Simulation summary

InP | GW (G₀W₀@PBE) | calculated band gap: 1.02 eV; vs experiment: band gap = 1.3 eV (p-type)
monoclinic GeSiO4 [C2], at a pressure of 3 GPa | DFT (LDA) | calculated band gap: 4.22 eV
Sb2SSeI2, sheet, +1.5% biaxial strain in its plane | PBEsol+D3(BJ) | calculated band gap: 1.61 eV
RbGaH4 [I-4m2] | HSE06@PBE | calculated band gap: 4.94 eV
GeSi3O8 [P3] | DFT-r2SCAN | calculated band gap: 5.21 eV
cubic In2O [Pn-3m], at a pressure of 2 GPa | BLYP | calculated band gap: 0.00 eV
HfTiO4 [C2/m] | HSEsol | calculated band gap: 4.31 eV; vs experiment: HfTiO4 (orthorhombic, Pbcn): optical gap = 3.42 eV (nanostructure, nanocrystalline sputtered film, allowed indirect transition, optical transmission)
Ga2AlSb3 [P3m1] | DFT-HSE06 | calculated band gap: 0.89 eV
orthorhombic SnCdCu2Te2S2 [Fmm2], biaxially strained by +2% in the (001) plane | DFT-PBEsol | calculated band gap: 0.00 eV
AlRe3 [R-3m] | DFT-PBEsol | calculated band gap: 0.00 eV
orthorhombic Te6O11Br2 [Cmcm], +3% shear deformation between [001] and [010] | DFT-PBE | calculated band gap: 2.54 eV
monoclinic Al2B3N5 [C2] | PBE0 | calculated band gap: 5.32 eV
α-GeTe [R3m] | DFT-PBEsol | calculated band gap: 0.38 eV; vs experiment: optical gap = 0.5 eV
cubic Al3Ti | DFT (LDA) | calculated band gap: 0.00 eV; vs experiment: Al3Ti (phase not stated): band gap = 0 eV (metallic, no gap)
tetragonal NbYO4 [P-4m2], same cell size and shape as ScNbO4 | DFT (LDA) | calculated band gap: 1.42 eV; vs experiment: unstrained NbYO4 (C2/c): optical gap = 4.3 eV (luminescence excitation spectrum)
trigonal Hg4Zn2S3Te3 [P3m1], same cell size and shape as Cd2Hg4S3Te3 | DFT-PBEsol | calculated band gap: 0.00 eV